{"compound": "BaSrIrGa", "space_group": "R3m, No. 160", "method": "HSEsol+SOC", "calculated electronic band gap [eV]": 0.00}
{"compound": "Ti3MoCo2", "space_group": "P4/mmm", "method": "HISS", "calculated electronic band gap [eV]": 0.00}